Computed values

Sn2S3Se (space group Ima2), -1% biaxial strain in the (001) plane | GGA-PBEsol (remark: doubtful) | reciprocal of the direction-averaged inverse hole effective mass: 0.785 m0
trigonal selenium, +3% biaxial strain in the (0001) plane | LAK | reciprocal of the direction-averaged inverse hole effective mass: 0.481 m0; vs experiment: unstrained Se (trigonal, P3121): hole mass = 1.4 m_e (density-of-states)
Ga2AlPAs2 (space group Cm), -1% biaxial strain in the (001) plane | GGA-PBE | reciprocal of the direction-averaged inverse hole effective mass: 0.191 m0
HfF2I2 (space group Cmmm), at 0.5 GPa | vdW-DF-C09 | reciprocal of the direction-averaged inverse hole effective mass: 0.680 m0
ZrSnS3Se (space group P3m1) | PBE+D3(BJ) | reciprocal of the direction-averaged inverse hole effective mass: 0.310 m0
Ba2Hf2N3F3 (space group P-4m2) | GGA-PBE (remark: doubtful) | reciprocal of the direction-averaged inverse hole effective mass: 1.158 m0
SnGe3Si2N8 (space group Imm2), +2% biaxial strain in the (001) plane | GGA-PBEsol | reciprocal of the direction-averaged inverse hole effective mass: 0.925 m0 | strain energy E_s: 8.352 meV atom⁻¹ | mean in-plane stress (negative in compression): 6.977 GPa
Pb2ZrSnO6 (space group Amm2), -1% biaxial strain in the (100) plane | GGA-PBEsol | reciprocal of the direction-averaged inverse hole effective mass: 0.644 m0 | strain energy E_s: 2.703 meV atom⁻¹ | mean in-plane stress (negative in compression): -2.820 GPa
In8Te4Se3S, sheet, +3% biaxial strain in its plane | GLLB-SC | reciprocal of the direction-averaged inverse hole effective mass: 2.076 m0
Al2AsSb (space group P-4m2) | WC | reciprocal of the direction-averaged inverse hole effective mass: 0.187 m0 | polycrystalline shear modulus in the Voigt-Reuss-Hill approximation: 33.45 GPa | isotropic Young's modulus in the Voigt–Reuss–Hill (VRH) scheme: 85.13 GPa | elastic stiffness constant C11: 113.8 GPa | elastic stiffness constant C12: 26.52 GPa
Pb3Zr2SnO9 (space group Pm) | rSCAN | reciprocal of the direction-averaged inverse hole effective mass: 0.817 m0
Mg4HfTiO8 (space group C2/m) | GGA-PBEsol (remark: doubtful) | reciprocal of the direction-averaged inverse hole effective mass: 1.827 m0
YInN2 (space group R-3m), on the lattice of ScInN2 | WC | reciprocal of the direction-averaged inverse hole effective mass: 0.405 m0
InGa2P3 (space group R3) | revPBE | reciprocal of the direction-averaged inverse hole effective mass: 0.181 m0
Sn3S2Se4 (space group R3) | DFT-LDA | reciprocal of the direction-averaged inverse hole effective mass: 0.599 m0
Mg2SnSiO6 (space group R3) | GGA-PBE | reciprocal of the direction-averaged inverse hole effective mass: 2.157 m0
ScYAlN3 (space group I4mm) | GGA-PBEsol (remark: doubtful: the gap is so narrow that the bands may be inverted) | reciprocal of the direction-averaged inverse hole effective mass: 0.385 m0
BaSrO4 (space group I422) | GGA-PBEsol | reciprocal of the direction-averaged inverse hole effective mass: 1.222 m0
Ge3SiO8 (space group C2/m), +1% uniaxial strain along [001] | GGA-PBE | reciprocal of the direction-averaged inverse hole effective mass: 1.368 m0 | strain energy E_s: 0.507 meV atom⁻¹ | longitudinal stress in uniaxial tension (+) or compression (−): 2.022 GPa
B2NP (space group Pmm2), at 1 GPa | DFT-LDA (remark: doubtful) | reciprocal of the direction-averaged inverse hole effective mass: 0.472 m0
molybdenum disulfide (MoS2), 2D sheet | RPBE | reciprocal of the direction-averaged inverse hole effective mass: 2.179 m0
InAl2N3 (space group Cc), -2.25% biaxial strain in the (001) plane | GGA-PBE | reciprocal of the direction-averaged inverse hole effective mass: 0.814 m0
InI (space group Cmcm) | GGA-PBEsol | reciprocal of the direction-averaged inverse hole effective mass: 0.189 m0
BaSrHfSnO6 (space group F-43m) | GGA-PBE (remark: doubtful) | reciprocal of the direction-averaged inverse hole effective mass: 1.231 m0